[r2SCAN on HSE06 geometries] 4H-SiC [P63mc], F on C's site next to a vacancy of C, 4H polytype, charge 0, spin 1/2, on the quasi-cubic site of C and the quasi-cubic site of C, about C1 symmetry, nucleus: C with 4 Si at 1.86 to 1.89 Å, 1.86 Å from the atom with the most spin (remark: in a test radical the isotropic part was over 25% off the all-electron value): isotropic HFCC for ¹³C = 7.05 MHz, axial component b of the carbon-13 hyperfine tensor (A∥ = a + 2b) = 3.21 MHz